Calculated properties

compound & space group & system & theory & remark & result \\
\hline
Cd$_2$V$_2$O$_7$ & C2/m, monoclinic & - & r2SCAN meta-GGA & - & heat of formation -2.2 eV per atom \\
Pt$_2$CuAl & Pmmm, orthorhombic & - & MACE-MPA-0 (machine-learned potential) & - & K$_0$ 206 GPa \\
TaAs & R3m & - & OFR2 & - & average DOS within approximately ±0.2 eV of the Fermi level 0.459 states/eV per atom; average band velocity magnitude at E$_F$ 3.088 10⁵ m/s \\
BaPbSe$_2$ & P6$_3$/mmc, hexagonal & - & HSE12+SOC & without LO-TO splitting & highest Γ-point phonon frequency 171 cm-1 \\
Hf2GaSb3 & P-4m2 & at 3 GPa & HISS & - & average DOS within approximately ±0.2 eV of the Fermi level 0.261 states/eV per atom \\
Ag1 Ba2 Cu1 F2 Te2 & No. 115 & - & DFT (PBEsol) & - & average volume per atom 23 Å³ per atom \\
Ag1 Li2 P1 S3 Se1 & No. 8 & - & HSE06 hybrid DFT & doubtful: it includes the strain energy of another functional's geometry & formation energy referenced to the I$\bar{4}$2m phases of Li$_2$AgPS$_4$ and Li$_2$AgPSe$_4$ 2.485 meV per atom \\
CsAuZnSe$_2$ & Cmme, orthorhombic & [001]–[100] shear strain: +3.38% & DFT (PBEsol) & - & static ε$_r$ 11 \\
Zn4AsPN6 & Cm & - & r2SCAN meta-GGA & - & lowest zone-center optical phonon frequency (negative if imaginary) 126.9 cm-1 \\
La$_3$O$_4$I & P4/mmm, tetragonal & - & HSE06 hybrid DFT & - & calculated band gap E$_g$ 4.0 eV \\
VRu3 & Pm-3m & - & OFR2 & - & calculated band gap E$_g$ 0.0 eV \\
CaMg$_3$Se$_4$ & Pm$\bar{3}$m, cubic & - & r2SCAN meta-GGA & - & mass density 4.037 g/cm3; average nearest-neighbour interatomic distance 2.804 angstrom; lattice parameter a 5.608 angstrom; average distance from Mg to its 6 nearest neighbors 2.804 angstrom; average distance from Ca to its 6 nearest neighbors 2.804 angstrom \\
Ga$_2$Al$_2$S$_2$Te$_3$Se & P1, triclinic & - & MS2 & doubtful: it includes the strain energy of another functional's geometry & formation energy referenced to the Cc phases of GaAlSSe$_2$ and GaAlSTe$_2$ 9.959 meV per atom \\
ZrSSe & P2$_1$/m, monoclinic & - & rVV10 & - & lowest zone-center optical phonon frequency (negative if imaginary) 63.40 cm-1 \\
TiNbAu & P$\bar{3}$m1, trigonal & - & r2SCAN meta-GGA & - & average volume per atom 17 Å³ per atom \\
CdZn$_3$Hg$_2$S$_5$Se & Cm, monoclinic & - & DFT-LDA & - & average volume per atom 22 Å³ per atom \\
Ru$_3$GeSi$_2$ & P4/mmm, tetragonal & - & PBEsol+DMFT & - & highest long-lived on-site d-electron moment in the paramagnetic (PM) phase 0.050 Bohr magnetons; largest instantaneous d-electron local moment 1.419 Bohr magnetons; effective mass enhancement 1.068 \\
Zr$_2$S & P6$_3$/mmc, hexagonal & - & mBEEF & - & average volume per atom 20 Å³ per atom \\
Fe$_8$In & I4/mmm, tetragonal & - & DFT (PBEsol) & - & heat of formation 0.1 eV per atom \\
SrHfP2O8 & P-3 & - & HISS+SOC & without LO-TO splitting & highest Γ-point phonon frequency 1270 cm-1 \\
Cs$_2$CdSnI$_6$ & Fm$\bar{3}$m, cubic & - & PBEsol+D3 & - & heat of formation -1.3 eV per atom \\
HfTiZn & P4/nmm, tetragonal & - & r2SCAN meta-GGA & - & average volume per atom 18 Å³ per atom \\
GeCu & P6$_3$/mmc, hexagonal & - & M06-SX & - & average DOS within approximately ±0.2 eV of the Fermi level 0.256 states/eV per atom \\
HfZr$_3$Zn$_2$In$_2$ & I4mm, tetragonal & - & r²SCAN+rVV10 & - & average DOS within approximately ±0.4 eV of the Fermi level 0.758 states/eV per atom; formation energy referenced to the P4/mmm phases of Zr$_2$ZnIn and Hf$_2$ZnIn -1.373 meV per atom \\
AgBi$_3$O$_6$ & P2/m, monoclinic & - & MS-B86bl & - & average volume per atom 16 Å³ per atom \\
Sc$_2$SeS$_2$ & Fdd2, orthorhombic & - & DFT-LDA & doubtful: it includes the strain energy of another functional's geometry & heat of formation -2.0 eV per atom \\
Ti3NbMoAl3 & P4mm & - & r2SCAN meta-GGA & - & heat of formation -0.2 eV per atom \\
LiRbKSb & F$\bar{4}$3m, cubic & - & HSEsol & - & average volume per atom 36 Å³ per atom \\
Mg3HgSe4 & P-43m & - & r2SCAN meta-GGA & - & average volume per atom 27 Å³ per atom \\
RbBe2F5 & C2 & - & HSE06 hybrid DFT & - & calculated smallest direct gap 9.619 eV \\
SrGeSeO6 & P312 & on the lattice of SrGeTeO6 & r2SCAN meta-GGA & - & static ε$_r$ 11 \\
Cs$_2$Sn$_2$Br$_4$ClI & Amm2, orthorhombic & - & EV93 & - & reciprocal of the direction-averaged inverse hole effective mass 0.156 m0 \\